vdW-DF2 run on rhombohedral Zn4Be3Se3Te4 in R3m, #160 finished: directional harmonic mean hole mass ⟨1/m_h*⟩⁻¹ = 0.315 m_0
rev-vdW-DF2 run on monoclinic AgCrP2S6 in P2/c, #13, ε_[001] = +1.2%, uniaxial (remark: not the ground state; doubtful) finished: directional harmonic mean hole mass ⟨1/m_h*⟩⁻¹ = 1.174 m_0
HSE06+D3(BJ) run on monoclinic C10H24P2O4 in C2/m, #12, under 2 GPa (remark: doubtful) finished: directional harmonic mean hole mass ⟨1/m_h*⟩⁻¹ = 2.288 m_0
revTPSS run on orthorhombic SrPtH4 in Immm, #71 finished: directional harmonic mean hole mass ⟨1/m_h*⟩⁻¹ = 0.477 m_0
PBEsol run on beta-SnS in Cmcm, +2% biaxial strain in the (010) plane (remark: doubtful) finished: directional harmonic mean hole mass ⟨1/m_h*⟩⁻¹ = 0.099 m_0; vs measured: unstrained SnS (orthorhombic, Pnma): hole mass 0.95 m_e (density-of-states)
TASK run on orthorhombic Cd3PbS3Se in Amm2, #38 finished: directional harmonic mean hole mass ⟨1/m_h*⟩⁻¹ = 1.005 m_0, 50th-percentile optical transition energy = 6.559 eV
r2SCAN run on rhombohedral CaLu2ZrO6 in R3, #146 (remark: doubtful) finished: directional harmonic mean hole mass ⟨1/m_h*⟩⁻¹ = 3.436 m_0
PBEsol run on YAB (YAl3B4O12) in R32, #155, under 16 GPa (remark: doubtful) finished: directional harmonic mean hole mass ⟨1/m_h*⟩⁻¹ = 5.620 m_0